* bixbyite In2O3, Mo–Mg defect pair (MoIn–MgIn), charge +1, spin 1/2, on the In site with 6 O at a mean 2.18 Å and the In site with 6 O at a mean 2.19 Å, about C1 symmetry, nucleus: In with 6 O at 2.11 to 2.43 Å, 3.41 Å from the atom with the most spin: DD-PBE0 on HSE06 geometries e²Qq/h of ¹¹⁵In 121 MHz, spin density integrated over the atom's Voronoi cell 0.002 electrons